DFT (PBEsol) gives HfZr₃Ni₂Ga₆ in R3m a bulk modulus K of 142 GPa.

GLLB-SC gives CaGeF₆ in Fm3̄m (remark: doubtful) a hole effective mass (harmonic mean over directions) of 3.113 m_e.

PET-OMAD-S (machine-learned potential) predicts that AgPdSn in R-3m has a bulk modulus K of 82 GPa.

WC predicts that LiScNiPb in F4̄3m has a hole effective mass (harmonic mean over directions) of 0.352 m_e.

HSE06+D3(BJ) gives PdTe2 in P-3m1 (remark: without LO-TO splitting) a maximum zone-center phonon frequency (no LO-TO splitting) of 199 1/cm.

DFT (r2SCAN) predicts that CuAuBi₃ in P2₁/m (remark: without LO-TO splitting) has a maximum zone-center phonon frequency (no LO-TO splitting) of 158 1/cm.

DFT (r2SCAN) predicts that NbNi₂Cu in P4/mmm (remark: without LO-TO splitting) has a maximum zone-center phonon frequency (no LO-TO splitting) of 237 1/cm.

DFT (r2SCAN) gives K₂TlVSe₄ in I4̄2m (-2% uniaxial strain along [001]) a cell volume per atom of 30.2 Å³/atom.

DFT (PBEsol) predicts that Ti₃NbAl₂N₂ in P3m1 has an elastic modulus C33 of 313.5 GPa, an elastic modulus C44 of 137.3 GPa, a VRH Poisson's ratio of 0.217, a longitudinal wave velocity of the polycrystalline aggregate of 8.144 km/s, a v_t (polycrystal) of 4.898 km/s and a Debye temperature Θ_D from the average sound velocity of 683.6 K.

optB86b-vdW predicts that Cd2Pb2AsP2Sb in C2 (remark: doubtful: it includes the strain energy of another functional's geometry) has a heat of formation of 0.14 eV per atom.

DFT (LDA) predicts that SiSeS in P2/m has a highest phonon frequency at q = 0 for the cell used in the calculation of 521.2 1/cm and an enthalpy of mixing ΔH_mix from the P3̄m1 end members SiS₂ and SiSe₂ of 15.25 meV per atom.

HSE06+BSE gives Rb2CdF4 in I4/mmm (+1.6% biaxial strain in the (001) plane, other dimensions held) an electron–hole binding energy of the lowest direct excitonic state of 1.593 eV, an energy of the first bright exciton of 5.298 eV and a BSE refractive index at 589 nm of 1.550.

AM05 gives HfTa2W3 in Amm2 (remark: doubtful: it includes the strain energy of another functional's geometry) a heat of formation of 0.04 eV per atom.

HSE12s predicts that Y₃CuSnS₇ in P6₃ (+3% biaxial strain in the (0001) plane, other dimensions held) has a computed direct gap E_g,dir of 2.748 eV.

TM predicts that MgTiAuCu in F4̄3m has a cell volume per atom of 15.6 Å³/atom.

PET-MAD-S 1.6 (machine-learned potential) predicts that BaAu₂P₄ in Fddd (-1% biaxial strain in the (010) plane) (remark: without LO-TO splitting) has a maximum zone-center phonon frequency (no LO-TO splitting) of 444 1/cm.